First-principles data

With hybrid DFT (HSE06), we obtain for a neutral Al-on-La antisite in La2CoAl8 (P4/mmm) (33-atom cell) an average DOS within approximately ±0.4 eV of the Fermi level of 0.316 states/eV per atom.
Calculations on Pb substituting for Nb in Nb3Al2C (P4132) (1 in 24) with optB88-vdW (remark: doubtful: it includes the strain energy of another functional's geometry) yield a substitutional energy of 4.6 eV.
Calculations on the (110) V₂MoMn surface (F-43m) (film 10.4 angstroms in thickness) with hybrid DFT (HSE06) (remark: doubtful: it includes the strain energy of another functional's geometry) yield a surface energy of 3.2 J/m^2.
Calculations on the (111) Rb₂OsF₆ surface (Fm-3m) (film 14.9 angstroms in thickness) with DFT (PBEsol) yield a total magnetic moment per atom of 0.2 μB/atom.